DFT results

NH adsorbed on fluorinated α-Al2O3(0001), with 15.3 bridging F per nm², coverage 0.73 per nm², reacted: NHF (with F from the surface, on Al) by r²SCAN+rVV10 (remark: not checked against measurements; other products may be lower) => reactive adsorption energy from the gas (negative if exothermic) -0.28 eV